Al3FeSi2Zr3 (P-62m, hexagonal) by HSE06 hybrid DFT (remark: doubtful: it includes the strain energy of another functional's geometry) -> formation energy -0.58 eV/atom
Ba2Ga7Mg (P-4m2, tetragonal), Sn(Mg), 1-in-4 replacement by r2SCAN meta-GGA -> substitution energy -0.08 eV
Ca2IrLa2 (P2/m, monoclinic), Ag(Ir), 1-in-6 replacement by r²SCAN+SOC -> density of states within about 0.4 eV of the Fermi level 1.012 states/eV per atom
AlCu7Pd2Sn2 (Imm2, orthorhombic) by r2SCAN meta-GGA (remark: doubtful: it includes the strain energy of another functional's geometry) -> energy of mixing from Pd2Cu7Sn3 and Pd2Cu7Al3 in the Imm2 structure 3.817 meV/atom
MnPt3Si4Y2 (P-4m2, tetragonal), Mo(Mn), 1-in-4 replacement by r2SCAN meta-GGA -> lattice constant a 4.113 Å, lattice constant c 10.14 Å, mean distance from the doped site to its 4 nearest neighbours 2.448 Å, change in volume per atom 3.031 %
In3S6Sb (P21/m, monoclinic) by DFT (PBEsol) -> computed smallest direct gap 1.483 eV
Cu4Ge2Ti3(10-10) (P-62m, hexagonal), 15.9 Å thick by HISS -> work function 3.61 eV
CoNb2(101) (I4/mcm, tetragonal), 7.7 Å thick by r2SCAN meta-GGA -> work function 4.10 eV
C5Ta2W3 (Cm, monoclinic), vanadium atom occupying a W lattice site (site 2 of 2), 1-in-9 replacement by r²SCAN+SOC -> density of states within about 0.4 eV of the Fermi level 0.531 states/eV per atom
karelianite (O3V2) by BEEF-vdW -> density of states within about 0.2 eV of the Fermi level 0.786 states/eV per atom, spin polarisation near the Fermi level 96.40 %, largest spin moment on one atom 1.887 μB [observed: ordered moment 1.2 μB (for V)]
Sr4RuMnO8 (Cmmm), N substituting for O (next to 1 Mn), 1 in 16 by HSE06 hybrid DFT (remark: not the ground state; doubtful: it includes the strain energy of another functional's geometry) -> substitution energy 4.76 eV
Co2Ge2NbV (Pm, monoclinic), neutral vanadium-on-Nb antisite defect (site 4 of 4), relative to the pure elements, supercell of 48 atoms by r2SCAN meta-GGA -> formation energy 0.48 eV
Ag2CdS4Sn (Pmn21, orthorhombic), Zn(Ag), 1-in-8 replacement by DFT (PBEsol) -> substitution energy -0.42 eV
Co5Pd3 (Amm2) by r²SCAN-L -> density of states within about 0.4 eV of the Fermi level 0.878 states/eV per atom, spin polarisation near the Fermi level -69.73 %, largest spin moment on one atom 1.915 μB
FeBi2F8 (C2/m), (010) surface, 11.0 Å film by r2SCAN meta-GGA -> magnetic moment 0.36 μB/atom
Mg6O8Zr (Fm-3m, cubic), P(O) (5-fold site), 1-in-32 replacement by optB86b-vdW -> net spin moment of the cell 0.999 μB, largest spin moment on one atom 0.342 μB
Nb3GaC (Cmcm), Ti substituting for Nb (14-fold site), 1 in 18 by r2SCAN meta-GGA -> lattice constant a 3.283 Å, lattice constant b 10.74 Å, lattice constant c 8.407 Å, mean distance from the doped site to its 2 nearest neighbours 2.135 Å, change in volume per atom -0.287 %
AgCa2Y(110) (P4mm, tetragonal), 12.9 Å thick by HSE06 hybrid DFT (remark: doubtful) -> density of states within about 0.2 eV of the Fermi level 0.814 states/eV per atom
Al4Co3Fe (P4/mmm, tetragonal), Ir(Co) (site 2 of 2), 1-in-12 replacement by DFT (PBEsol) (remark: doubtful) -> net spin moment of the cell 1.377 μB
AlPt3Sc2 (R-3m, rhombohedral) by DFT-LDA -> density of states within about 0.4 eV of the Fermi level 0.607 states/eV per atom
Ga5In4Zn (P1, triclinic), Tl(Ga) (site 2 of 5), 1-in-15 replacement by DFT (PBEsol) -> lattice constant a 5.740 Å, lattice constant b 6.632 Å, lattice constant c 6.836 Å, mean distance from the doped site to its 9 nearest neighbours 3.135 Å, change in volume per atom 2.099 %
FeLa2O6Zn (R-3, rhombohedral), V(O)^×, 40-atom supercell by WC (remark: doubtful: the result may owe much to the strain of another method's geometry) -> density of states within about 0.4 eV of the Fermi level 0.335 states/eV per atom, spin polarisation near the Fermi level -43.97 %, net spin moment of the cell 17.62 μB, largest spin moment on one atom 3.726 μB
Rh3W(100) (Pmmn, orthorhombic), 8.6 Å thick by HSE06 hybrid DFT -> density of states within about 0.2 eV of the Fermi level 0.753 states/eV per atom
CsMo3S3(0001) (P63/m, hexagonal), 8.8 Å thick by WC -> electron affinity 4.08 eV